Computed values

* amorphous In-Ga-Zn oxide (In:Ga:Zn = 5:1:6), In atom (bonded to 5 O; 2.23 Å from the defect) at an O vacancy holding two H (charge +2; as one H on metal and a hydroxyl; the missing O was bonded to 1 In and 2 Zn; nearest metals Zn at 1.9 Å, Zn at 2.0 Å, In at 2.2 Å, Zn at 2.7 Å and Zn at 3.1 Å): r²SCAN (remark: not checked against measurements; a learned potential made the glass; without the cell's charged background, about 0.2 eV higher per unit of positive charge; with the core hole its sign may differ) initial-state indium 1s core-electron binding energy minus its mean value in the film without defects 0.04 eV, initial-state contribution to the In 1s binding energy shift, referenced to the same atom with no defect present 0.14 eV
* freestanding rutile-type GeO2 (P42/mnm) nanosheet with (101) faces and a thickness of 6 cation layers, clean slab with optimized in-plane lattice vectors, areas as cleaved: one-shot HSE06 on r2SCAN+rVV10 orbitals and geometries (remark: not checked against measurements) surface formation energy (mean of both faces) 1.65 J m-2, energy above the bulk P42/mnm rutile phase 396.9 meV per cation
* α-AlF3(01-12) at its sixfold site, ligand transfer F* + Sn(acac)2 → acac* + SnF(acac), which hands acac to a top Al atom (originally bonded to 6 F), 1.92 nm² cell: RPBE//r2SCAN+rVV10 (remark: r2SCAN+rVV10 missed its lab check on barriers; a lower path may exist; the product has a lower form; the saddle may be that of another motion) overall activation barrier including product desorption (maximum energy increase from any state to a subsequent one) 1.19 eV
* a-Ga-Zn-O (cation ratio Ga:Zn = 5:1), O atom (bonded to 3 Ga and 1 Zn; to 2 Ga and 1 Zn without the defect; 3.51 Å from the defect) at interstitial H (charge -1; as a hydroxyl; nearest metals Ga at 2.4 Å, Ga at 2.5 Å, Ga at 2.9 Å, Ga at 3.0 Å and Ga at 3.2 Å): r²SCAN (remark: such values missed their lab check; a learned potential made the glass; metals trap two of the electrons; includes a lasting rearrangement of the glass) electric quadrupole coupling constant C_Q of the O-17 nucleus -2.62 MHz, asymmetry ηQ of the quadrupole coupling tensor 0.73
* α-cristobalite SiO2(101) with 4.9 Q3 silanols (single Si-OH) per nm², reaction O-H* + Fe(iPr-amd)2 → O-Fe(iPr-amd)* + HiPr-amd (first ligand exchange; iPr-amd = N,N'-diisopropylacetamidinato), 1.63 nm² simulation cell: transition-state theory on rev-vdW-DF2//r2SCAN+rVV10 (remark: r2SCAN+rVV10 missed its lab check on barriers; the products lie above the transition state) log10(k/s⁻¹) from the adsorbed state at 100 °C 10.1, log10(k/s⁻¹) from the adsorbed state at 200 °C 10.6, log10(k/s⁻¹) from the adsorbed state at 300 °C 10.9, log10(k/s⁻¹) from the adsorbed state at 400 °C 11.2
* 3C-SiC (space group No. 216), boron dopant on a silicon site neighboring a boron dopant on a silicon site (B(Si)–B(Si)), 3C polytype, charge -1, spin 1/2, about Cs symmetry, nucleus: B with 3 C at 1.65 to 1.66 Å, part of the defect, 2.48 Å from the atom with the most spin: DD-PBE0 on HSE06 geometries ¹¹B isotropic HFCC -2.07 MHz, b(¹¹B) (A∥ = a + 2b) 3.66 MHz, ¹¹B quadrupolar coupling constant CQ 3.71 MHz, Voronoi spin population of the atom 0.054 electrons
* the gas-phase abstraction Pt(MeCp)(CH3)3 + F → Pt(MeCp)(CH2)(CH3)2 + HF: ωB97M-V//ωB97X-D3(BJ) (remark: this method missed its lab check on transition metals' reaction enthalpies) ΔH of reaction at 298 K -143.2 kJ/mol, Gibbs free energy of reaction at 100 °C and 1 bar -151.0 kJ/mol, Gibbs free energy of reaction at 200 °C and 1 bar -153.5 kJ/mol, Gibbs free energy of reaction at 300 °C and 1 bar -156.2 kJ/mol, Gibbs free energy of reaction at 400 °C and 1 bar -158.9 kJ/mol
* ZnGaInO4 (space group No. 10), rhodium dopant on a gallium site (Rh(Ga)), Ga and Zn ordered in rows, charge 0, spin 1, about Cs symmetry, nucleus: Ga with 5 O at 1.90 to 2.08 Å, 3.07 Å from the atom with the most spin: HSE06 (remark: the isotropic part lacks core polarization) ⁶⁹Ga isotropic hyperfine coupling -10.0 MHz, axial hyperfine coupling constant b of ⁶⁹Ga (with A∥ = a + 2b) 0.46 MHz
* gas-phase dissociative ionization e⁻ + Cu(acac)(C2Me2) → Cu(acac)⁺ + MeC≡CMe + 2 e⁻, C2Me2: 2-butyne, acac: acetylacetonato: ωB97M-V//ωB97X-D3(BJ) (remark: not checked against measurements; the double hybrid and the other functionals disagree) thermochemical threshold Eth(0 K) 9.27 eV
* F diffusion into the Sc-terminated ScSi(010) surface, c < a < b setting, F overlayer of 5.2 nm⁻² (3/cell), least-bound adatom moving from its lowest-energy surface site to its lowest-energy site at depth ≤ 2.15 Å, the rest remaining on the surface: RPBE + harmonic transition-state theory on rescaled rev-vdW-DF2 geometries and vibrations (remark: not checked against measurements; a lower route may have been missed; the saddle leads to a state with another adatom moved) decimal logarithm of the rate constant k in reciprocal seconds at 200 °C -22.4, decimal logarithm of the rate constant k in reciprocal seconds at 300 °C -16.5, decimal logarithm of the rate constant k in reciprocal seconds at 400 °C -12.3
* protonolysis reaction WO(OH)3Cl(g) + H2O(g) → WO(OH)4(g) + HCl(g): transition-state theory with Eckart tunneling on PW6B95-D3(BJ)//ωB97X-D3(BJ) (remark: the same calculation in ωB97M-V missed its lab check on rates) log10 k at 100 °C (high-pressure limit, k in cm³ molecule⁻¹ s⁻¹) -15.3, log10 k at 200 °C (high-pressure limit, k in cm³ molecule⁻¹ s⁻¹) -15.0, log10 k at 300 °C (high-pressure limit, k in cm³ molecule⁻¹ s⁻¹) -14.8, log10 k at 400 °C (high-pressure limit, k in cm³ molecule⁻¹ s⁻¹) -14.6
* amorphous Ga2O3, O atom (bonded to 2 Ga at 1.77 to 1.79 Å), defect-free, quenched sample 7: r2SCAN with semicore states (remark: such values missed their lab check; a learned potential made the glass) electric quadrupole coupling constant C_Q of the O-17 nucleus -6.49 MHz
* amorphous Ga-Zn oxide (Ga:Zn = 2:1), O atom (bonded to 2 Ga and 2 Zn; 2.91 Å from the defect) (the higher in coupling of 2 such) at an O vacancy holding one H (charge +1; as H on metal; the missing O was bonded to 3 Ga; nearest metals Ga at 1.6 Å, Ga at 2.7 Å, Ga at 3.2 Å, Ga at 3.4 Å and Zn at 3.4 Å): HSE06 on r2SCAN geometries (remark: such values missed their lab check; a learned potential made the glass) electric quadrupole coupling constant C_Q of the O-17 nucleus 2.46 MHz
* a-In-Ga-O (cation ratio In:Ga = 1:1), In atom (bonded to 6 O; to 5 O without the defect; 3.87 Å from the defect) at interstitial H (charge -1; as H on metal; nearest metals Ga at 1.8 Å, In at 1.9 Å, In at 3.0 Å, In at 3.6 Å and In at 3.7 Å): r²SCAN (remark: such values missed their lab check, which had only other elements; a learned potential made the glass; usually not the lowest form at this charge; includes a lasting rearrangement of the glass) indium-115 quadrupolar coupling C_Q 155 MHz, asymmetry ηQ of the quadrupole coupling tensor 0.59
* alpha-GaN, calcium dopant on a gallium site neighboring fluorine in an interstitial position (Ca(Ga)–F(i)), lowest-energy configuration for each charge state: r²SCAN (remark: not checked against measurements) ΔV_rel (q = -1, EF = EV) 17.7 Å3, defect relaxation volume in charge state -1 at EF = E_CBM 12.0 Å3, slope of defect formation energy vs. (001) biaxial tensile strain, charge state -1, Fermi level at VBM -343 meV/%, dE_f/dε for uniaxial stress ∥ [100] (ε > 0 in tension, q = -1, EF = E_VBM, min. over orientations) -128 meV/%, maximum strain derivative of the defect formation energy over orientations, uniaxial tension along [100], charge state -1, Fermi level at the VBM -107 meV/%
* reaction Rh(acac)(CO)2* → Rh(CH3C(O)CHC(CH2)O)(CO)2* + H* on Rh(111) precovered with 5.1 C2H5 per nm², 1.57 nm² cell, acac: acetylacetonate: r2SCAN+rVV10//rev-vdW-DF2 (remark: the same calculation in rev-vdW-DF2 missed its lab check on clean surfaces' barriers; the barrier may be too high, as the path starts above the reactants' lowest state; the slab's lower magnetic state isn't used) transition-state energy relative to the adsorbed reactant 2.09 eV, apparent activation energy relative to the gas-phase reactant -0.14 eV, change in apparent activation energy relative to the clean surface, both measured from the gas phase 3.48 eV